| compound | case | functional | remark | result |
|---|---|---|---|---|
| solid Ag3(C5HF6N2)3 (C5HF6N2 has SMILES FC(F)(F)c1cc(C(F)(F)F)[n-]n1) | molecular crystal, space group P-1, 2 formula units per primitive cell, an ordered model of a disordered crystal | rev-vdW-DF2 | this method missed its lab check on differences between like compounds; melting and decomposition are ignored; this method overstates metal-organics' vapor pressures, on average over tenfold; a very soft mode may overstate the entropy and pressure; this functional's sublimation energies depend on the pseudopotentials | decimal logarithm of the saturated vapour pressure in Pa at 25 °C -5.7; decimal logarithm of the saturated vapour pressure in Pa at 100 °C -0.2; decimal logarithm of the saturated vapour pressure in Pa at 150 °C 2.4; decimal logarithm of the saturated vapour pressure in Pa at 200 °C 4.4; sublimation temperature T_sub at a vapour pressure of 1 mmHg 417 K |
| solid Al2Ni(acac)4(OiPr)4 | molecular crystal, space group Ccce, 2 formula units per primitive cell | r²SCAN-D4//rev-vdW-DF2 | the same calculation in rev-vdW-DF2 missed its lab check on differences between like compounds; melting and decomposition are ignored; this method overstates metal-organics' vapor pressures, on average over tenfold; a very soft mode may overstate the entropy and pressure | decimal logarithm of the saturated vapour pressure in Pa at 25 °C -6.8; decimal logarithm of the saturated vapour pressure in Pa at 200 °C 3.7; decimal logarithm of the saturated vapour pressure in Pa at 250 °C 5.3; decimal logarithm of the saturated vapour pressure in Pa at 300 °C 6.7; sublimation temperature T_sub at a vapour pressure of 1 mmHg 435 K |
| Mn(C9H9S)(CO)3 crystal | P21/m molecular crystal with 2 formula units in the primitive unit cell | PBE0-D4//rev-vdW-DF2 | the same calculation in rev-vdW-DF2 missed its lab check on differences between like compounds; melting and decomposition are ignored; this method overstates metal-organics' vapor pressures, on average over tenfold | decimal logarithm of the saturated vapour pressure in Pa at 25 °C 0.4; decimal logarithm of the saturated vapour pressure in Pa at 50 °C 1.6; decimal logarithm of the saturated vapour pressure in Pa at 100 °C 3.6; decimal logarithm of the saturated vapour pressure in Pa at 150 °C 5.2; sublimation temperature T_sub at a vapour pressure of 1 mmHg 334 K |
| solid Fe(C13H9)(C5H5) (C13H9 has SMILES c1ccc2c(c1)cc1cccc[c-]12) | molecular crystal, space group Cmc21, 2 formula units per primitive cell | r²SCAN+rVV10//rev-vdW-DF2 | the same calculation in rev-vdW-DF2 missed its lab check on differences between like compounds; melting and decomposition are ignored; a very soft mode may overstate the entropy and pressure | decimal logarithm of the saturated vapour pressure in Pa at 25 °C -3.2; decimal logarithm of the saturated vapour pressure in Pa at 75 °C -0.4; decimal logarithm of the saturated vapour pressure in Pa at 125 °C 1.6; decimal logarithm of the saturated vapour pressure in Pa at 175 °C 3.2; sublimation temperature T_sub at a vapour pressure of 1 mmHg 413 K |
| solid Ti(C4H12AsClN2)(NMe2)Cl3 (C4H12AsClN2 has SMILES CN(C)[As](Cl)N(C)C) | molecular crystal, space group P21/c, 4 formula units per primitive cell | r²SCAN+rVV10//rev-vdW-DF2 | the same calculation in rev-vdW-DF2 missed its lab check on differences between like compounds; melting and decomposition are ignored | decimal logarithm of the saturated vapour pressure in Pa at 25 °C -6.0; decimal logarithm of the saturated vapour pressure in Pa at 125 °C -0.4; decimal logarithm of the saturated vapour pressure in Pa at 175 °C 1.5; decimal logarithm of the saturated vapour pressure in Pa at 225 °C 3.0; sublimation temperature T_sub at a vapour pressure of 1 mmHg 468 K |
| solid Ga2(C5H9O2)2(C4H9)4 (C5H9O2 has SMILES [O-]CC1CCCO1, C4H9 has SMILES [CH2-]C(C)C) | molecular crystal, SG P-1, 1 f.u./primitive cell, hypothetical structure modeled on the Al analog | r²SCAN+rVV10//rev-vdW-DF2 | the same calculation in rev-vdW-DF2 missed its lab check on differences between like compounds; melting and decomposition are ignored | decimal logarithm of the saturated vapour pressure in Pa at 25 °C -9.2; decimal logarithm of the saturated vapour pressure in Pa at 150 °C -0.4; decimal logarithm of the saturated vapour pressure in Pa at 200 °C 1.8; decimal logarithm of the saturated vapour pressure in Pa at 250 °C 3.5; sublimation temperature T_sub at a vapour pressure of 1 mmHg 483 K |
| solid Re(C5HMe4)O3 (C5HMe4 has SMILES Cc1c(C)c(C)[cH-]c1C) | molecular crystal, space group P21/c | r²SCAN+rVV10//rev-vdW-DF2 | the same calculation in rev-vdW-DF2 missed its lab check on differences between like compounds; melting and decomposition are ignored | decimal logarithm of the saturated vapour pressure in Pa at 25 °C -6.3; decimal logarithm of the saturated vapour pressure in Pa at 125 °C -0.6; decimal logarithm of the saturated vapour pressure in Pa at 175 °C 1.3; decimal logarithm of the saturated vapour pressure in Pa at 225 °C 2.7; sublimation temperature T_sub at a vapour pressure of 1 mmHg 476 K |
| solid Mo(dmamp)2(NtBu)2 | molecular crystal, space group P-1, 2 formula units per primitive cell, hypothetical packing copied from the W analogue | r²SCAN+rVV10//rev-vdW-DF2 | the same calculation in rev-vdW-DF2 missed its lab check on differences between like compounds; melting and decomposition are ignored | decimal logarithm of the saturated vapour pressure in Pa at 25 °C -4.6; decimal logarithm of the saturated vapour pressure in Pa at 100 °C -0.1; decimal logarithm of the saturated vapour pressure in Pa at 150 °C 2.1; decimal logarithm of the saturated vapour pressure in Pa at 200 °C 3.8; sublimation temperature T_sub at a vapour pressure of 1 mmHg 424 K |
| solid Cu(C8H23Si3)(C11H20N2) (C8H23Si3 has SMILES CC[Si-]([Si](C)(C)C)[Si](C)(C)C, C11H20N2 has SMILES CC(C)(C)n1[c-][n+](C(C)(C)C)cc1) | molecular crystal, space group P-1, 2 formula units per primitive cell | rev-vdW-DF2 | this method missed its lab check on differences between like compounds; melting and decomposition are ignored; this method overstates metal-organics' vapor pressures, on average over tenfold; this functional's sublimation energies depend on the pseudopotentials | decimal logarithm of the saturated vapour pressure in Pa at 25 °C -6.8; decimal logarithm of the saturated vapour pressure in Pa at 125 °C -0.3; decimal logarithm of the saturated vapour pressure in Pa at 175 °C 1.9; decimal logarithm of the saturated vapour pressure in Pa at 225 °C 3.6; sublimation temperature T_sub at a vapour pressure of 1 mmHg 454 K |
| solid In2(dmae)2(Me)4 | molecular crystal, space group Pna21 | PBE0-D4//rev-vdW-DF2 | the same calculation in rev-vdW-DF2 missed its lab check on differences between like compounds; melting and decomposition are ignored; this method overstates metal-organics' vapor pressures, on average over tenfold | decimal logarithm of the saturated vapour pressure in Pa at 25 °C 0.0; decimal logarithm of the saturated vapour pressure in Pa at 50 °C 1.4; decimal logarithm of the saturated vapour pressure in Pa at 100 °C 3.6; decimal logarithm of the saturated vapour pressure in Pa at 150 °C 5.3; sublimation temperature T_sub at a vapour pressure of 1 mmHg 339 K |
| solid Os2(C5H4Me)2(CO)4 | molecular solid in P21/c, primitive cell of 2 formula units, assumed to pack like the corresponding ruthenium compound | PBE0-D4//rev-vdW-DF2 | the same calculation in rev-vdW-DF2 missed its lab check on differences between like compounds; melting and decomposition are ignored; this method overstates metal-organics' vapor pressures, on average over tenfold | decimal logarithm of the saturated vapour pressure in Pa at 25 °C -6.3; decimal logarithm of the saturated vapour pressure in Pa at 175 °C 1.4; decimal logarithm of the saturated vapour pressure in Pa at 225 °C 2.9; decimal logarithm of the saturated vapour pressure in Pa at 275 °C 4.1; sublimation temperature T_sub at a vapour pressure of 1 mmHg 472 K |
| solid CdBr2 | layered structure, space group R-3m, 1 formula unit per primitive cell | r²SCAN+rVV10//rev-vdW-DF2 | the same calculation in rev-vdW-DF2 missed its lab check on differences between like compounds; melting and decomposition are ignored; the volume may be wrong, to judge by measurements | decimal logarithm of the saturated vapour pressure in Pa at 25 °C -17.2; decimal logarithm of the saturated vapour pressure in Pa at 350 °C -1.2; decimal logarithm of the saturated vapour pressure in Pa at 400 °C -0.1; decimal logarithm of the saturated vapour pressure in Pa at 450 °C 0.8; sublimation temperature T_sub at a vapour pressure of 1 mmHg 810 K |
| solid Gd(C12H22NO2)3 (C12H22NO2 has SMILES CCC(C=C([O-])C(C)(C)C)=NCCOC) | molecular crystal, space group P-1, 2 formula units per primitive cell, hypothetical packing copied from the Nd analogue | rev-vdW-DF2 | this method missed its lab check on differences between like compounds; melting and decomposition are ignored; this method overstates metal-organics' vapor pressures, on average over tenfold; this functional's sublimation energies depend on the pseudopotentials | decimal logarithm of the saturated vapour pressure in Pa at 25 °C -12.6; decimal logarithm of the saturated vapour pressure in Pa at 225 °C 0.3; decimal logarithm of the saturated vapour pressure in Pa at 275 °C 2.0; decimal logarithm of the saturated vapour pressure in Pa at 325 °C 3.4; sublimation temperature T_sub at a vapour pressure of 1 mmHg 553 K |
| solid Pt(cod)(Me)Br | molecular crystal structure, sp. gr. P212121, primitive cell containing 4 f.u. | r²SCAN+rVV10//rev-vdW-DF2 | the same calculation in rev-vdW-DF2 missed its lab check on differences between like compounds; melting and decomposition are ignored | decimal logarithm of the saturated vapour pressure in Pa at 25 °C -4.6; decimal logarithm of the saturated vapour pressure in Pa at 125 °C 0.3; decimal logarithm of the saturated vapour pressure in Pa at 175 °C 2.0; decimal logarithm of the saturated vapour pressure in Pa at 225 °C 3.3; sublimation temperature T_sub at a vapour pressure of 1 mmHg 453 K |
| solid HgI2 | layered structure, space group I41/amd, 8 formula units per primitive cell | r²SCAN+rVV10//rev-vdW-DF2 | the same calculation in rev-vdW-DF2 missed its lab check on differences between like compounds; melting and decomposition are ignored | decimal logarithm of the saturated vapour pressure in Pa at 25 °C -1.7; decimal logarithm of the saturated vapour pressure in Pa at 75 °C 0.4; decimal logarithm of the saturated vapour pressure in Pa at 125 °C 2.0; decimal logarithm of the saturated vapour pressure in Pa at 175 °C 3.2; sublimation temperature T_sub at a vapour pressure of 1 mmHg 405 K |
| solid VF5 | chain structure, space group Pnma, 8 formula units per primitive cell | PBE0-D4//rev-vdW-DF2 | the same calculation in rev-vdW-DF2 missed its lab check on differences between like compounds; melting and decomposition are ignored | decimal logarithm of the saturated vapour pressure in Pa at -175 °C -4.3; decimal logarithm of the saturated vapour pressure in Pa at -125 °C 2.1; decimal logarithm of the saturated vapour pressure in Pa at -75 °C 5.3; decimal logarithm of the saturated vapour pressure in Pa at 25 °C 8.3; sublimation temperature T_sub at a vapour pressure of 1 mmHg 148 K |